formula  symmetry  case  functional  enthalpy of solution of S substituting for Al [eV]  Al-site substitutional solution enthalpy of S at solute saturation [eV]  ΔV per S-for-Al substitution [Å3]
Ta3AlC2  P6_3/mmc, no. 194  dilute limit of S doping  r²SCAN  1.70  3.52  1.1